First-principles data

HISS predicts that a Ga vacancy near the Si3N4 interface on both polar faces of Al0.25Ga0.75N (interface 1 (Si3N4 against metal-polar (0001) Al0.25Ga0.75N), 3.2 Å into Al0.25Ga0.75N, bonded to 4 N) (remark: one site in one model; a metastable level in HSE06; a broken-symmetry spin state; the same calculation in HSE06 missed its lab check) has an Et − Ev (+1/0), Al0.25Ga0.75N of 1.48 eV.